Simulation summary

With DD-PBE0 on HSE06 geometries, we obtain for a defect pair of a Ga monovacancy and S on the As site in gallium arsenide GaAs (charge 0, spin 1, about Cs symmetry, nucleus: As with 4 Ga at 2.45 to 2.47 Å, 4.07 Å from the atom with the most spin, mean of 2 alike) (remark: the ground state is unsure) a quadrupole coupling constant e²qQ/h of ⁷⁵As of 9.39 MHz and a N↑ − N↓ in the atom's Voronoi cell of 0.041 electrons.